First-principles data

clean Si-Co-Si trilayer-terminated CoSi2(111), surface Co atom (bonded to 7 Si, and to Sn of the adsorbate; 0.3 Å below the adsorbate-free surface's top heavy atom) beside intact adsorbed Sn(NMe2)4, coverage 0.91 per nm²
functional: r²SCAN on r²SCAN+rVV10 geometries
remark: partly dissociated, with a bond stretched by over 18%; at best metastable, as a reacted form is lower
Bader charge of Co (ground state): -0.83 e
Bader charge of Co (with the core hole, counting its charge): -0.61 e

clean Co(0001), surface Co atom (bonded to 9 Co, and to Cl of the adsorbate; level with the adsorbate-free surface's top heavy atom; one of 3 alike) beside the adsorbed product of the step HfCl4 → HfCl3* + Cl*, coverage 1.19 per nm²
functional: r²SCAN on r²SCAN+rVV10 geometries
remark: the product may have lower forms
Bader charge of Co (ground state): 0.13 e
Bader charge of Co (with the core hole, counting its charge): 0.00 e
local spin moment of Co (ground state): 1.84 μB
local spin moment of Co (with the core hole): 0.51 μB